DFT results

When Ca2ScBiO6 (R-3) is calculated with HSE06, the elastic Debye temperature is 517.4 K.
When hexagonal HI2K (P63/mmc) is calculated with PBEsol, the elastic Debye temperature is 66.14 K.
We ran r²SCAN on TiSi5C6 (P3m1) and found that its elastic Debye temperature is 910.6 K.
We ran MACE-MPA-0 (machine-learned potential) on triclinic Hf3O12SnZn4 (P-1) and found that its elastic Debye temperature is 474.4 K.